Calculated properties

bare bixbyite Y2O3(111), F atom (bonded to 3 Y of the surface) of reacted MoF6 (split into F5Mo (on O and Y) and F (on Y)), coverage 0.52 per nm² | r2SCAN+rVV10 (remark: other products may be lower) | shortest bond length F-Y (to the surface): 2.40 Å | longest bond length F-Y (to the surface): 2.54 Å | height above the adsorbate-free surface's top heavy atom: 0.1 Å